Simulation summary

crystal; space group; case; functional; result; measured
Lu2Sr3O5Te; No. 123; using the Sr3Sc2O5Te cell parameters; HSE06; "calculated smallest direct gap 3.213 eV; median energy of the optical transitions 8.100 eV"; -
V3HfSi2C6; No. 156; -; optB88-vdW; volume 12 Å³ per atom; -
Ba2HgP2; I4/mmm; -; PBEsol+D3; calculated band gap 0.0 eV; -
beta-Ga2Se3; -; (010) in-plane biaxial strain of +4.5%; mTASK; calculated smallest direct gap 2.257 eV; unstrained Ga2Se3 (β, Cc): band gap 1.98 eV (300 K, electrical)
SnCu2BaS3Se; No. 1; -; PET-MAD-S 1.6 (machine-learned potential); formation energy -0.9 eV per atom; -
SnSTe; No. 166; using the TiSTe cell parameters; HSE06+D3(BJ); calculated band gap 0.0 eV; -
LiTe2S; No. 8; -; r2SCAN; "density 4.583 g/cm³; mean distance to the nearest neighbour 2.491 Å; lattice constant a 8.412 Å; lattice constant b 3.776 Å; lattice constant c 7.122 Å; β of the conventional cell 109.6 °"; -
GaAgW; No. 129; -; PBEsol; bulk modulus 154 GPa; -
Ge3Si5; No. 121; -; PBEsol; volume 21 Å³ per atom; -
Zn3In2O6; R3m; -1.5% biaxial strain in the (0001) plane; optB88-vdW; calculated band gap 0.7 eV; unstrained Zn3In2O6 (lamellar, wurtzite-type ZnO slabs interspersed with InO3 lamella, R-3m): band gap 2.6 eV
In4AsPSb2; No. 82; -; PBEsol; "shear modulus (Hill average) 24.26 GPa; Young's modulus (Hill average) 62.81 GPa; highest zone-centre vibration of the computed cell 298.5 cm⁻¹; energy of mixing from In2AsSb and In2PSb in the I-42d structure 0.734 meV/atom; Poisson's ratio (Hill average) 0.294; Vickers hardness (empirical estimate) 3.664 GPa"; -
Ag2KFrTe2; No. 164; -; r2SCAN+SOC; formation energy -0.8 eV per atom; -
V10ScZr; No. 12; -; MACE-MPA-0 (machine-learned potential); volume 15 Å³ per atom; -
Al7AgY2; No. 115; -; r2SCAN+SOC; density of states within about 0.2 eV of the Fermi level 0.334 states/eV per atom; -
ZnGaCu; No. 129; using the CuGaAl cell parameters; optB86b-vdW; density of states within about 0.2 eV of the Fermi level 0.350 states/eV per atom; -
ZnIrBa2N; No. 123; -; optB88-vdW; volume 25 Å³ per atom; -